Simulation summary

We ran r2SCAN+rVV10 on a Si atom (bonded to 4 O, and to W of the surface) of intact adsorbed Si(OEt)4 on bare W(110) surface (adsorbed at a surface density of 0.88 × 10¹⁴ per cm²) (remark: partly dissociated, with a bond stretched by over 18%; at best metastable, as a reacted form is lower) and found that its shortest Si–O bond length is 1.65 angstrom, its maximum bond distance r_max(Si–O) is 1.99 angstrom, its adsorbate–substrate bond distance d(Si–W) is 2.57 angstrom and its z − z(top heavy atom of the adsorbate-free surface) is 2.2 angstrom.